HSE06+rVV10 on r2SCAN+rVV10 geometries gives Sn adatom on free-standing 1H-MoS₂ monolayer with a θ = 21.8° 5-7 tilt GB featuring Mo-Mo bonds (remark: not checked against measurements) an activation energy for penetration of the sheet from the site where it lands of 2.53 eV.

r2SCAN gives an O atom (bonded to 3 In; 3.94 Å from the defect) at interstitial H (charge -1; as H on metal; nearest metals In at 1.9 Å, In at 2.2 Å, In at 2.6 Å, In at 3.2 Å and In at 3.3 Å) in amorphous phase of In-Ga-Zn-O with 10:1:1 cation stoichiometry (remark: such values missed their lab check; a learned potential made the glass; usually not the lowest form at this charge) a ¹⁷O quadrupolar coupling constant C_Q of 4.92 MHz and an electric field gradient asymmetry parameter of 0.29.

r2SCAN+rVV10//rev-vdW-DF2 predicts that the formation of surface-bound Al(CH₃CH(CH₂)CH₃)Br and CH₃CH(CH₂)CH₃ species from adsorbed Al(CH₃CH(CH₂)CH₃)2Br on the (111) face of Al₃Sc terminated by aluminum and scandium (remark: the same calculation in rev-vdW-DF2 missed its lab check) has a forward barrier Ea,fwd, referenced to the adsorbed reactant of 0.63 eV and a transition-state energy referenced to the vapour-phase reactant of -1.36 eV.

HSE06 predicts that the Hᵢ-Cu_{Zn} complex in wurtzite zinc monoxide (space group P6₃mc, no. 186) (energetically preferred configuration in each charge state) (remark: not checked against measurements) has a (+1/0) charge transition level above the VBM at -1.5% hydrostatic volume change of 1.703 eV, a (+1/0) charge transition level above the VBM at +1.5% hydrostatic volume change of 1.737 eV, a (+1/0) charge transition level above the VBM at +2% biaxial strain in the (001) plane of 1.819 eV, an ε(+1/0) − E_VBM for the lowest-energy orientation under [100] uniaxial stress at -1% strain of 1.687 eV and an ε(+1/0) − E_VBM for the lowest-energy orientation under [100] uniaxial stress at +1% strain of 1.716 eV.

r2SCAN gives the Cᵢ defect in elemental rhodium (Rh) (space group Fm3̄m, no. 225) a relaxation volume in a 216-site supercell of 8.6 Å³, a d_min(defect–Rh) of 2.00 Å and a QTAIM charge of the C defect atom of -0.59 e.

r2SCAN+rVV10 predicts that the band of the bend of NH bonded to two Si (one mode per cell) at the reacting site after the step N-MoF5* + N2H4 → N-MoF4(NHNH2)* + HF (earlier: MoF6 binds at N-H and loses F as HF; one surface proton had also moved) on β-Si₃N₄(0001) (NH₂: 6.0 nm⁻², NH: 6.0 nm⁻²) (1.5 nm² supercell) (remark: not checked against measurements; the product may have lower forms) has an integrated IR absorption intensity per cell, polarised along the surface normal of 1.3 km/mol.

harmonic transition-state theory on rev-vdW-DF2 gives Mo(CH₂CHCH₂)* → Mo(CH₂CCH₂)* + H* on Mo(111) (remark: this method missed its lab check on barriers) a log10 of the forward rate constant in s⁻¹ at 200 °C of 5.8, a log10 of the forward rate constant in s⁻¹ at 300 °C of 7.0, a log10 of the forward rate constant in s⁻¹ at 400 °C of 7.8 and a log10(k_rev/s⁻¹) at 300 °C, per site at unit coverages of 5.6.

r2SCAN+rVV10//rev-vdW-DF2 predicts that the splitting of SiCl₃CH₂CHCH₂* into CH₂CHCH₂* and SiCl₃* on the NiSi₂(111) surface with silicon as the outermost layer (remark: the same calculation in rev-vdW-DF2 missed its lab check) has a forward barrier Ea,fwd, referenced to the adsorbed reactant of 1.51 eV and a transition-state energy referenced to the vapour-phase reactant of 0.19 eV.